Computed values

At the HSE06 on r²SCAN geometries level, an O atom (bonded to 1 In and 2 Ga; 3.59 Å from the defect) at interstitial H (charge -1; as a hydroxyl; nearest metals Zn at 2.3 Å, Ga at 2.3 Å, In at 2.5 Å, Ga at 2.8 Å and In at 2.8 Å) in amorphous InGaZnO4 (cooled at 3 K/ps) (remark: such values missed their lab check; a learned potential made the glass; it may ionize in a larger cell; metals trap two of the electrons, and in HSE06 such forms are almost never as stable as charge +1) shows a C_Q(¹⁷O) of 6.42 MHz.